{"formula": "RaPuF6", "sg": "R-3m", "xc": "DFT-r2SCAN", "DOS effective mass md* of the conduction band [m₀]": 19, "effective conduction band density of states (300 K) [per cm³]": 2.1e+21, "energy difference from the first conduction band to the next with the same spin [eV]": 0.55, "exchange splitting between the conduction band minima of the two spin channels [eV]": 0.96, "mh* [m₀]": 41, "DOS effective mass m*_DOS (holes) [m₀]": 15}
{"formula": "ordered Cs1.5Li0.5MgBr4", "sg": "#164", "xc": "r2SCAN+rVV10", "DOS effective mass md* of the conduction band [m₀]": 0.37, "effective conduction band density of states (300 K) [per cm³]": 5.6e+18, "energy offset of the second conduction band from the first [eV]": 1.12, "mh* [m₀]": 5.3, "DOS effective mass m*_DOS (holes) [m₀]": 8.3, "Nv at 300 K [per cm³]": 6e+20}
{"formula": "La3Rb3Se8U", "sg": "#166", "xc": "r2SCAN+rVV10", "DOS effective mass md* of the conduction band [m₀]": 8.7, "effective conduction band density of states (300 K) [per cm³]": 6.5e+20, "energy difference from the first conduction band to the next with the same spin [eV]": 0.06, "mh* [m₀]": 18, "DOS effective mass m*_DOS (holes) [m₀]": 8.6, "Nv at 300 K [per cm³]": 6.3e+20}
{"formula": "EuIrAgH6", "sg": "F-43m", "xc": "DFT-r2SCAN", "DOS effective mass md* of the conduction band [m₀]": 0.66, "effective conduction band density of states (300 K) [per cm³]": 1.4e+19, "energy difference from the first conduction band to the next with the same spin [eV]": 1.89, "exchange splitting between the conduction band minima of the two spin channels [eV]": 0.15, "separation of the two highest valence bands in the VBM spin channel [eV]": 0.00, "energy separation between the spin-up and spin-down valence-band maxima [eV]": 2.95}
{"formula": "LuO7Rb3Si2", "sg": "#194", "xc": "DFT-r2SCAN", "DOS effective mass md* of the conduction band [m₀]": 0.54, "effective conduction band density of states (300 K) [per cm³]": 1e+19, "energy offset of the second conduction band from the first [eV]": 0.55, "mh* [m₀]": 3.1, "DOS effective mass m*_DOS (holes) [m₀]": 4.6, "Nv at 300 K [per cm³]": 2.5e+20}
{"formula": "CaMn2O5S2Sr3", "sg": "#119", "xc": "DFT-r2SCAN", "DOS effective mass md* of the conduction band [m₀]": 1.9, "effective conduction band density of states (300 K) [per cm³]": 6.5e+19, "energy difference from the first conduction band to the next with the same spin [eV]": 0.01, "mh* [m₀]": 15, "DOS effective mass m*_DOS (holes) [m₀]": 14, "Nv at 300 K [per cm³]": 1.4e+21}
{"formula": "Li2S3Sn", "sg": "#15", "xc": "DFT-r2SCAN", "DOS effective mass md* of the conduction band [m₀]": 1.2, "effective conduction band density of states (300 K) [per cm³]": 3.3e+19, "energy offset of the second conduction band from the first [eV]": 0.36, "mh* [m₀]": 0.96, "DOS effective mass m*_DOS (holes) [m₀]": 4.9, "Nv at 300 K [per cm³]": 2.8e+20}
{"formula": "CsI6PuV", "sg": "#149", "xc": "r2SCAN+U+rVV10", "DOS effective mass md* of the conduction band [m₀]": 15, "effective conduction band density of states (300 K) [per cm³]": 1.4e+21, "energy difference from the first conduction band to the next with the same spin [eV]": 0.00, "exchange splitting between the conduction band minima of the two spin channels [eV]": 1.70, "DOS effective mass m*_DOS (holes) [m₀]": 20, "Nv at 300 K [per cm³]": 2.2e+21}